First-principles data

| formula | space group | case | theory | mean density of states in a window of roughly ±0.2 eV centred on E_F [states/eV per atom] |
|---|---|---|---|---|
| TaNbMoP3 | Cm | (010) surface, 8.2 Å film | HSE03+SOC | 0.525 |